compound & space group & functional & valence-band separation E$_{v1}$ − E$_{v2}$ [eV] \\
\hline
cesium cerium oxide (Cs$_{2}$CeO$_{3}$) & Cmc2$_{1}$, #36 & DFT-r2SCAN & 0.00 \\
HgCdTe2 & Pnma & r²SCAN+rVV10 & 0.11 \\
Fr$_{2}$Se$_{2}$O$_{5}$ & Cm, #8 & r²SCAN+rVV10 & 0.21 \\
barium zirconium sulfide (Ba$_{3}$ZrS$_{5}$) & I4/mcm, #140 & r²SCAN+rVV10 & 0.10 \\
lanthanum silver telluride (LaAg$_{5}$Te$_{4}$) & Immm, #71 & r²SCAN+rVV10 & 0.13 \\
Pm$_{6}$ZnSi$_{2}$S$_{14}$ & P3, #143 & DFT-r2SCAN & 0.01 \\
potassium strontium cadmium antimonide (KSr$_{2}$Cd$_{2}$Sb$_{3}$) & Pnma, #62 & r²SCAN+rVV10 & 0.00 \\
bismuth indium sulfide (Bi$_{3}$In$_{4}$S$_{10}$) & P$\bar{1}$, #2 & DFT-r2SCAN & 0.00 \\
UCa$_2$Li$_2$S$_6$ & C2/m & DFT-r2SCAN & 0.33 \\
GaPTeS$_{3}$ & P1, #1 & r²SCAN+rVV10 & 0.84 \\
Ba$_{2}$Sr$_{5}$B$_{4}$S$_{13}$ & C2/c, #15 & DFT-r2SCAN & 0.00 \\
C$_{16}$H$_{16}$Br$_{2}$O$_{4}$S$_{2}$ & C2/c, #15 & r²SCAN+rVV10 & 0.00 \\